First-principles data

Within DFT (r2SCAN), N substituting for As in rock-salt InAs (space group Fm-3m) (1 in 16) is found to have a lattice parameter a of 5.657 Å, a ⟨d⟩ from the doped site to its 6 NNs of 2.561 Å and a change in cell volume per atom of -1.457 %.
Within HISS, V<sub>3</sub>Mo<sub>2</sub> (space group R-3m, #166) is found to have a calculated band-gap energy of 0.0 eV.
TaTi<sub>2</sub>Fe (space group Ama2, #40) was studied in DFT (r2SCAN), where its mean density of states in a window of roughly ±0.4 eV centred on E<sub>F</sub> equals 1.012 states/eV per atom.
Within DFT (r2SCAN), Sb at the Mg position (site 2 of 3) in ordered Mg<sub>0.625</sub>Zn<sub>0.375</sub>O (space group P2/m, #10) (substitution level 1/10) (remark: doubtful: a missing or small moment may come from starting with too little spin, or none) is found to have a substitution energy E<sub>sub</sub> of 8.6 eV.
Within MACE-MPA-0 (machine-learned potential), the neutral La vacancy (next to 1 Pt, 3 S and 2 Se) in La<sub>4</sub>PtSeS<sub>2</sub> (space group P2/m, #10) (32-atom cell, chemical potentials of the pure elements) is found to have a formation energy E<sub>f</sub> of 2.5 eV.
Within DFT (PBEsol), Cd at the Ga position in ZrNbGa (space group I4/mmm, #139) (substitution level 1/10) is found to have a mean density of states in a window of roughly ±0.4 eV centred on E<sub>F</sub> of 0.794 states/eV per atom.
Au<sub>3</sub>VSe<sub>4</sub> (space group P-43m, #215) was studied in AM05+U, where its harmonic mean of the directional hole effective masses equals 0.386 mₑ.
Within PET-MAD-S 1.6 (machine-learned potential), Se substituting for Te (site 4 of 4) in Cd5STe4 (space group Cm) (1 in 12) is found to have a substitution energy E<sub>sub</sub> of -0.3 eV.
Within SevenNet-0 (machine-learned potential), VFe<sub>3</sub>Mn<sub>2</sub>Ge<sub>2</sub>N<sub>2</sub> (space group Fmm2, #42) is found to have an elastic Debye temperature θ<sub>D</sub> of 302.8 K.
Within hybrid DFT (HSE06), the (001) surface of Co4InO8 (space group F-43m) (4.1 Å film) (remark: doubtful: differences from other cells or methods may come from unequal k-meshes, smearings or other settings) is found to have a maximum site-projected spin moment of 1.476 μ_B.
IrAlF6 (space group R-3) was studied in vdW-DF2, where its average electron effective mass equals 2.72 mₑ.
Ca<sub>3</sub>Ag<sub>2</sub>Zn (space group P4/mmm, #123) was studied in PET-MAD-S 1.6 (machine-learned potential), where its ΔH<sub>f</sub> equals -0.3 eV atom⁻¹.
Within DFT (r2SCAN), MgSc<sub>3</sub>In<sub>2</sub> (space group P4/mmm, #123) is found to have a ΔH<sub>f</sub> of -0.4 eV atom⁻¹.
Within r2SCAN+rVV10, RuNi2Cu2 (space group R-3m) is found to have a mean density of states in a window of roughly ±0.2 eV centred on E<sub>F</sub> of 0.799 states/eV per atom.
Within DFT (r2SCAN), Pt6Cu5As (space group Immm) is found to have a lattice parameter a of 3.986 Å, a cell parameter along the b axis of 7.005 Å and a cell length c of 11.82 Å.
A neutral Ru-on-Ti antisite (site 1 of 3) in Ti<sub>5</sub>TaRu<sub>6</sub> (space group Immm, #71) (24-atom cell, chemical potentials of the pure elements) was studied in hybrid DFT (HSE06) (remark: doubtful: it includes the strain energy of another functional's geometry), where its formation energy E<sub>f</sub> equals 3.0 eV.
PtAu<sub>3</sub>In<sub>2</sub> (100) (space group C2/m, #12) (slab thickness = 12.7 Å) was studied in DFT (LDA), where its workfunction equals 4.7 eV.
As measured, SrHfO3 (monoclinic) has a formation enthalpy of -1783.6 kJ/mol (298 K). Within SevenNet-l3i5 (machine-learned potential), SrHfO<sub>3</sub> (space group Ima2, #46) is found to have a ΔH<sub>f</sub> of -3.2 eV atom⁻¹.
Within DFT (PBEsol), SrSbS<sub>2</sub>I (space group P2<sub>1</sub>/m, #11) is found to have a harmonic mean of the directional hole effective masses of 0.753 mₑ.
The neutral Pd vacancy (12-fold site) in Pd<sub>6</sub>Sn<sub>2</sub>Te (space group P-62m, #189) (supercell size: 27 atoms) was studied in r2SCAN+SOC, where its mean density of states in a window of roughly ±0.4 eV centred on E<sub>F</sub> equals 0.371 states/eV per atom.
Within HSE12s, La4BiP2Te (space group P2/m) is found to have a calculated band-gap energy of 0.0 eV.
The (100) surface of W2RuSe4 (space group P-1) (13.1 Å film) was studied in GW (G₀W₀@r2SCAN), where its calculated lowest direct bandgap equals 1.542 eV.
CdSn<sub>3</sub>Se<sub>4</sub> (110) (space group P4/mmm, #123) (slab thickness = 11.8 Å) was studied in BLYP, where its calculated band-gap energy equals 0.3 eV.
Within DFT (r2SCAN), the (001) surface of Al2GeO5 (space group Cmcm) (4.7 Å film) is found to have a calculated lowest direct bandgap of 3.207 eV.
A neutral Ni vacancy (site 1 of 3) in Ni7B3 (space group P63mc) (40-atom cell, B-rich) was studied in DFT (PBEsol), where its formation energy E<sub>f</sub> equals 1.5 eV.
Within r2SCAN+D3(BJ), In at the Ti position in TiSe<sub>2</sub> (space group C2/m, #12) (substitution level 1/12) is found to have a lattice parameter a of 6.162 Å, a cell parameter along the b axis of 3.558 Å, a cell length c of 6.579 Å, a ⟨d⟩ from the doped site to its 6 NNs of 2.716 Å and a change in cell volume per atom of 1.499 %.
Within hybrid DFT (HSE06), Ta<sub>7</sub>Rh<sub>6</sub> (10-11) (space group R-3m, #166) (slab thickness = 13.3 Å) is found to have a mean density of states in a window of roughly ±0.2 eV centred on E<sub>F</sub> of 0.755 states/eV per atom.
The neutral Al vacancy (next to 1 As and 3 P) in ordered Ga<sub>0.25</sub>Al<sub>0.75</sub>P<sub>0.5</sub>As<sub>0.5</sub> (space group P3m1, #156) (supercell size: 32 atoms) was studied in hybrid DFT (HSE06), where its calculated largest energy gap near the Fermi level equals 1.623 eV and its calculated electronic gap between occupied and empty levels equals 0.000 eV.
Ti<sub>2</sub>Nb<sub>2</sub>In (110) (space group C2/m, #12) (slab thickness = 12.7 Å) was studied in HSE12s, where its calculated band-gap energy equals 0.0 eV.
Nb<sub>4</sub>Pd<sub>8</sub>TlInGa<sub>2</sub> (space group Fmmm, #69) was studied in hybrid DFT (HSE06), where its mean density of states in a window of roughly ±0.4 eV centred on E<sub>F</sub> equals 0.527 states/eV per atom.
Within hybrid DFT (HSE06), MgScPtAu (110) (space group F-43m, #216) (slab thickness = 4.6 Å) is found to have a calculated band-gap energy of 0.0 eV.
Fr<sub>2</sub>WOCl<sub>5</sub> (100) (space group I4mm, #107) (slab thickness = 7.1 Å) was studied in r2SCAN+rVV10, where its surface energy per unit area equals 0.2 J/m².